Simulation summary

Formula & Symmetry & Method & Remark & Magnetization M [μ_B/atom] \\
\hline
Cr1 Pa2 Si2 & Amm2 & r²SCAN & - & 0.00 \\
As4 Ge3 & P$\bar{4}$3m & r2SCAN+rVV10 & - & 0.00 \\
GdLuY2RuBr5 & P42/nnm & r²SCAN & the magnetic order is undecided & 0.00 \\
Al1 As1 Cd2 S2 & Pmn2$_{1}$ & r2SCAN+rVV10 & - & 0.00 \\
Fe6 O12 Sr4 Te1 & I$\bar{4}$3m & r²SCAN & - & 0.00 \\
As1 Mn1 Ti6 & Pm$\bar{3}$ & r²SCAN & - & 0.15 \\
BaGa2GeTe5 & P-1 & r2SCAN+rVV10 & - & 0.00 \\
Co3SnSi & P-6m2 & r²SCAN & - & 0.00 \\
Nb2MnB4 & Immm & r²SCAN & the magnetic order is undecided & 0.00 \\
Ir2 O7 Ti1 & P2$_{1}$/c & r2SCAN+rVV10 & - & 0.00 \\
F6 I1 Na1 & Fm$\bar{3}$m & r²SCAN & - & 0.00 \\
In1 O3 V1 & C2 & r2SCAN+U & - & 0.00 \\